HSE06 predicts that interstitial Se inside the layer in free-standing monolayer WSSe (Janus 2H) (remark: the same atoms are lower as another defect; such values missed their lab check) has a (-/0) thermodynamic transition level above the valence band edge of 2.32 eV, a (-/0) thermodynamic transition level below the conduction band edge of -0.08 eV, an ε(0/-1) − E_vac of -3.50 eV, a (2-/-) thermodynamic transition level above the valence band edge of 2.57 eV, a (2-/-) thermodynamic transition level below the conduction band edge of -0.33 eV and an ε(-1/-2) − E_vac of -3.24 eV.
LC-ωPBE-D3(BJ)/SMD//B3LYP-D4 gives the aqueous oxidation of the Si-Si bond of SiH(OH)-SiH2 in the ring SiH(OH)(SiH2)3 (a cluster model of amorphous silicon) by HO2⁻ (3 further explicit waters, etchant at 1 mol/L, multistep oxidation) (remark: this method missed its lab check) a Gibbs free energy of activation ΔG‡ at 25 °C for the greatest climb from the reactants or any previously reached minimum of 26.3 kJ/mol and a log10 of the pseudo-first-order Eyring rate constant per bond in s⁻¹ at 25 °C and 1 mol/L etchant of 8.2.
transition-state theory on rev-vdW-DF2//r2SCAN+rVV10 predicts that the reaction MoCl5 → MoCl4* + Cl* at a full inhibitor layer of pinacolborane (bound by HBpin → BC6H12O2* + ½ H2; 2.6 per nm²) on clean molybdenum (110) surface (1.54 nm² cell, gas at 10 Pa) (remark: not checked against measurements; a product has no bond to the surface, and might desorb; an unconfirmed saddle; each molecule is taken to wait as the bound ion; with estimated vibrations) has a common logarithm of the rate coefficient for the reverse process (per second) at 400 °C of 0.3.
r2SCAN predicts that an O atom (bonded to 4 In; 3.52 Å from the defect) at interstitial H (charge -1; as H on metal; nearest metals In at 1.9 Å, In at 2.1 Å, In at 3.6 Å, In at 3.7 Å and In at 3.8 Å) in amorphous In-Zn-O with In:Zn = 2:1 (remark: not checked against measurements; a learned potential made the glass; usually not the lowest form at this charge; without the cell's charged background, about 0.2 eV higher per unit of positive charge; with the core hole its sign may differ) has an initial-state O 1s core-level shift (CLS) from the mean O binding energy in the defect-free film of -0.04 eV and an initial-state contribution to the O 1s binding energy shift, referenced to the same atom with no defect present of -0.10 eV.
scalar-relativistic MP2 predicts that an isolated Kr⁰–Rh⁰ atom pair (lowest electronic state found, classical scattering by the repulsive part of the potential, by centre-of-mass energy) (remark: not checked against measurements; less sure, as one determinant describes the pair poorly) has a diffusion cross section at 100 eV of 4.60 Å², a diffusion cross section at 300 eV of 2.99 Å², a diffusion cross section at 1000 eV of 1.67 Å² and a diffusion cross section at 3000 eV of 0.868 Å².
HSE06-D3(BJ)//r2SCAN+rVV10 gives the etch step (*Si)2(*SiF)SiF + HF(g) → (*Si)(*SiF)SiF2 + *SiH (HF breaking the Si-Si back bond) on Si(100) 2×1 with both atoms of every dimer bearing one F (1.18 nm² cell) (remark: not checked against measurements) an adsorption energy E_ads prior to reaction, with negative values for exothermic adsorption of -0.32 eV and an energy of reaction, separated reactants to product of -0.56 eV.
LDA predicts that a parallel MoS2 bilayer at 50% of the in-plane displacement from AbA BcB to AbA CaC (under a vertical pressure of 2 GPa, sites lettered from the bottom, anions in capitals) (remark: not checked against measurements) has a GSFE (enthalpy) w.r.t. AbA BcB stacking of 33.86 meV per unit cell and an interlayer gap Δz between the interfacial atomic planes of 2.836 angstrom.
harmonic transition-state theory on rev-vdW-DF2 predicts that the reaction ScHI2* + H* → ScI2* + H2* on Al/Sc-terminated Al3Sc(111) (remark: this method missed its lab check on barriers; the saddle is only one stage's, and another may be higher; DFT didn't follow the whole path) has a log10 of the forward reaction rate per site in s⁻¹ at unit coverages and 200 °C of 5.1, a log10 of the forward reaction rate per site in s⁻¹ at unit coverages and 300 °C of 6.5, a log10 of the forward reaction rate per site in s⁻¹ at unit coverages and 400 °C of 7.5 and a common logarithm of the rate constant of the back reaction in s⁻¹ per site, at 300 °C and unit coverages of 10.7.